Computed values

When the reaction MoO2Cl2 → MoO2Cl* + Cl* at a full inhibitor layer of benzotriazole (bound by benzotriazole → C6H4N3* + ½ H2; 5.0 per nm²) on bare TiN(100) (1.78 nm² cell, gas at 10 Pa) is calculated with transition-state theory on r2SCAN+rVV10 (remark: not checked against measurements; its electronic state is in doubt; the product can fall back, so it assumes a further step that takes 1 s; with estimated vibrations), the log10 of the net rate per site in s⁻¹ at 250 °C, ignoring competing reactions is -24.4, the log10 of the net rate per site in s⁻¹ at 400 °C, ignoring competing reactions is -19.8 and the log10 of the net rate per site in s⁻¹ at 550 °C, ignoring competing reactions is -18.6.